ClEuO3Se in Pnma, orthorhombic, Cr_Se, 1-in-4 replacement / r2SCAN / net spin moment of the cell 26 μB
InSb3S6 in P21/m / rVV10 (remark: without LO-TO splitting) / highest zone-center phonon 284 cm-1
AgPdSc2 in P4/mmm, tetragonal, (110) facet, film 11.7 angstroms in thickness / LDA (remark: doubtful: the k-mesh, or the interpolation on it, may be too coarse) / density of states within about 0.2 eV of the Fermi level 0.889 states/eV per atom
Al4CO4 in Cmc21, (110) surface, 9.6 Å film / PBEsol / ionization potential 4.24 eV
stannite-type CdCu2SiTe4 / HSE06 / calculated widest gap near the Fermi level 1.323 eV / calculated gap between filled and empty levels 1.323 eV
Li3AgPb4Te4F4 in I-42m / PET-MAD-S 1.6 (machine-learned potential) / shear modulus (Hill average) 15.34 GPa / Young's modulus (Hill average) 41.32 GPa / highest zone-centre vibration of the computed cell 348.5 cm⁻¹ / energy of mixing from AgPbTeF and LiPbTeF in the P4/nmm structure 0.534 meV/atom / Poisson's ratio (Hill average) 0.347 / longitudinal speed of sound in a polycrystal 3.014 km/s
LaAu3As2 in P-1, (010) surface, 14.1 Å film / HSEsol (remark: doubtful: it includes the strain energy of another functional's geometry) / surface energy 0.51 J/m2
antiperovskite Ca3OSn, Na_Ca, 16.7% Na doping / HSE06 / calculated gap between filled and empty levels 0.000 eV